Calculated properties

1. ScCu$_{2}$O$_{4}$ (I4$_{1}$/a, no. 88): r²SCAN computed band gap 0.00 eV
2. Ca$_{2}$PdCuP$_{2}$ (P-6m2, no. 187): HSE06 computed band gap 0.00 eV
3. NaLiBe$_{2}$P$_{2}$ (P-3m1, no. 164): LC-ωPBE computed band gap 6.67 eV
4. LiHfIrPb (F-43m, no. 216): vdW-DF-cx computed band gap 0.73 eV
5. TeSe$_{2}$ (R-3m, no. 166), +1.5% strain along [1-100], no Poisson relaxation: r2SCANh (remark: doubtful) computed band gap 0.45 eV
6. Al$_{3}$Si (Pm-3m, no. 221), at the lattice parameters of Al$_{3}$Ge: GGA-PBEsol computed band gap 0.00 eV
7. Cs$_{2}$TiSe$_{3}$ (Cmcm, no. 63), +2% biaxial strain parallel to (010): HSE06 computed band gap 2.03 eV
8. C54 titanium digermanide, +0.5% biaxial strain parallel to (001): GGA-PBEsol computed band gap 0.00 eV; vs lab value: unstrained TiGe2 (Fddd): band gap 0 eV (metallic, no gap)
9. Li4ZrS4 (I-42m): r²SCAN computed band gap 3.29 eV
10. schiavinatoite (BNbO$_{4}$): DSH computed band gap 4.94 eV
11. CuAl$_{3}$As$_{2}$Se$_{2}$ (P-4m2, no. 115): LDA computed band gap 1.00 eV
12. Ga2Se2Te (Immm): HISS computed band gap 0.00 eV
13. RbAsF$_{4}$ (C2, no. 5): r²SCAN computed band gap 5.24 eV
14. CaLa$_{2}$GeO (P4/mmm, no. 123): HSEsol+SOC computed band gap 0.00 eV
15. HfPt$_{2}$S$_{5}$Se (P3m1, no. 156): HSE06+D3(BJ) computed band gap 0.53 eV
16. SrCoAl$_{6}$ (P4/mmm, no. 123): r²SCAN computed band gap 0.00 eV
17. silicon(II) sulfide (SiS) (Cmc2$_{1}$, no. 36), +3% biaxial strain in (010), no Poisson relaxation: HSE06+D3(BJ) (remark: doubtful) computed band gap 0.61 eV
18. Ga2S2Te (I41md), +1.5% uniaxial strain along [100]: HSE03 computed band gap 2.82 eV
19. GeBi$_{2}$SeTe$_{3}$ (R3m, no. 160), +3.6% biaxial strain parallel to (11-20): HISS computed band gap 0.25 eV
20. Co2PdPt (P4/mmm): GGA-PBEsol computed band gap 0.00 eV
21. TaVSi$_{2}$Sb$_{2}$ (P4mm, no. 99): vdW-DF3-opt1 computed band gap 0.00 eV
22. Cs$_{3}$SO$_{4}$H (P-43m, no. 215): PBEsol+D3 computed band gap 2.59 eV
23. Cs$_{2}$BaCd$_{2}$Se$_{4}$ (C2/m, no. 12), +3.6% uniaxial deformation along [100]: HSE06 computed band gap 2.36 eV
24. LuBrI$_{2}$ (P2$_{1}$/m, no. 11), +1.5% biaxial strain in (010), no Poisson relaxation: HSE06+D3(BJ) computed band gap 3.36 eV
25. La2Pt4ZnAg3 (C222), -1% biaxial strain in the (100) plane: r2SCAN+SOC computed band gap 0.00 eV
26. B2NP (P3m1), at 8 GPa: MN12-L computed band gap 0.00 eV
27. RaInO6I (P312): LDA computed band gap 2.10 eV
28. lithium niobite (LiNbO$_{2}$), -3% strain along [11-20], no Poisson relaxation: HSE06 computed band gap 2.28 eV
29. Mn$_{2}$Bi (P4/nmm, no. 129): MS-B86bl (remark: not the ground state) computed band gap 0.00 eV
30. NbMo2 (Fd-3m): mBEEF computed band gap 0.00 eV
31. RbNa$_{2}$SbO$_{4}$ (I-42m, no. 121): HSE06 computed band gap 4.48 eV
32. SbGaSe$_{2}$Te (Cm, no. 8): TASK computed band gap 0.46 eV